First-principles data

With r2SCAN+rVV10, we obtain for the etch step (*O)2Si(OH)2 + H2O(g) → (*O)Si(OH)3 + *OH (H2O breaking the Si-O back bond; once the site has reacted with 1 H2O) on α-SiO2 (quartz) (10-10) with 7.6 vicinal Si–OH per nm² (1.31 nm² slab model) a length of the newly formed Si–O bond in the product of 1.61 Å and a length of the newly formed O–H bond in the product of 0.98 Å.
With r2SCAN+rVV10, we obtain for the etch step (*Ge)2(*GeH)Si(OH) + H2O(g) + H2O(g) → (*Ge)(*GeH)Si(OH)2 + *GeH + H2O(g) (H2O breaking the Si-Ge back bond, with a second H2O as the proton's relay) on (100) surface of Si0.5Ge0.5 whose dimers each carry OH on silicon and H on germanium, on alternate sides of the row (Si site with initial bond lengths Si-O 1.66 Å and Si-Ge 2.39, 2.39, 2.46 Å, breaking the 2.39 Å bond, 1.22 nm² cell) (remark: one random arrangement of the alloy) a length of the newly formed Si–O bond in the product of 1.65 Å and a length of the newly formed Ge–H bond in the product of 1.54 Å.
With r2SCAN+rVV10, we obtain for the etch step (*N)2Si(OH)2 + H2O(g) → (*N)Si(OH)3 + *NH (H2O breaking the Si-N back bond, with a neighbouring group of the surface as the proton's relay; once the site has reacted with 1 H2O) on amorphous Si3N4 surface terminated with 4.3 NH2 and 4.3 NH per nm² (fourfold-coordinated Si, initially 1.63/1.66 Å from its O neighbors and 1.75/1.79 Å from its N neighbors, 1.75 Å bond dissociates, 1.16 nm² simulation cell) (remark: its edge-sharing tetrahedra may be unusually reactive; one patch of a glass that a learned potential made; one site of one small amorphous model; the product has a lower form; the surface is metastable, as it has a lower form) a length of the newly formed Si–O bond in the product of 1.67 Å, a product N–H bond length (shorter of the two newly formed bonds) of 1.01 Å and a newly formed N-H bond distance in the relaxed product, longer of two of 1.03 Å.
Calculations on the reaction O-H* + SiH3(NiPr2) → O-SiH3* + HNiPr2 (first ligand exchange) on chlorinated α-Al2O3(0001), with 5.1 terminal Cl and 5.1 bridging OH per nm² (lateral cell area of 1.37 nm²) with r2SCAN+rVV10 yield a Si-O bond length of the newly formed bond in the product of 1.74 Å.